r2SCAN gives Tc1 Ti1 W1 [Cmcm, #63] a formation energy of -0.4 eV per atom.

r2SCAN predicts that Br1 Ga1 Ge1 [Cmcm, #63] has a shear modulus of 14 GPa and a Young's modulus of 33 GPa.

strained cells' levels (r2SCAN, without spin-orbit coupling) gives I3 Te1 Tl1 [P1, #1] a holes' deformation potential of 1.0 eV.

DD-RSH-CAM with spin-orbit coupling predicts that inverse spinel MgIn2S4 [Imma, #74] has a theoretical excess of the least direct gap over the band gap by DD-RSH-CAM of 0.00 eV.

r2SCAN+rVV10 gives Cl1 Gd1 H2 [R-3m, #166] (remark: without scattering by spins) a mean lattice thermal conductivity with one isotope of each element at 300 K by the Boltzmann equation in r2SCAN of 14.32 W/(m K).

r2SCAN predicts that Bi2 Te1 Y3 [Immm, #71] has a formation energy of -1.3 eV per atom.

r2SCAN predicts that chalcopyrite CuAlSe2 has a theoretical Kane energy of the transition across the least direct gap of 1.84 eV.

r2SCAN predicts that stishovite (SiO2) [P42/mnm] has a formation energy of -2.9 eV per atom. As measured, it has a formation enthalpy of -874.4 kJ/mol (stishovite, 298 K).

HSE06 predicts that Ag2 In2 S3 Te1 [C2, #5] (temperature: 300) has a lattice thermal conductivity along c at 300 K by the Boltzmann equation in HSE06 of 1.34 W/(m K).

DD-r2SCANH with spin-orbit coupling gives Ba1 In2 Te4 [Cccm, #66] a theoretical band gap of 1.8 eV.

r2SCANh gives Ge1 Li2 Mg1 O4 [Pmn2_1, #31] a magnetic moment of 0.0 μB per atom.

HSE06 predicts that Cu2ZnSiSe4 [Pmn21] has a theoretical least direct gap of 1.68 eV. In experiments on Cu2ZnSiSe4 (Pmn21), the smallest direct gap is 2.35 eV (wurtz-stannite, 300 K).

AMSET without the carriers' screening of phonons (r2SCAN's bands fitted to HSE06's, with spin-orbit coupling) predicts that CsGaS2-mC16 has a share of polar phonons in the pure crystal's scattering of holes at 600 K of 97 %, a ratio of the best axis's peak power factor with holes at 600 K by AMSET to the worst axis's at that doping of 1.1, a peak power factor with holes at 600 K by AMSET along the best axis of 2.0 μW/(cm K²), a conductivity with 10¹⁹ holes per cm³ at 600 K by AMSET of 1 S/cm and a mobility with 10¹⁹ holes per cm³ at 600 K by AMSET of 0.0 cm²/(V s).

r2SCAN+rVV10 predicts that Ba2 Cl1 In1 O3 [P4/nmm, #129] has a volume of 19 Å³ per atom.

PBEsol, with the gap widened to HSE06's gives chalcopyrite BeSiAs2 an electronic permittivity with the gap widened to HSE06's of 9.5 and a static permittivity with the gap widened to HSE06's of 10.5.

r2SCAN predicts that Ca1 Co1 Si2(111) [P2_1/m, #11] (spin-paired calculation) has a surface energy of 1.3 J/m².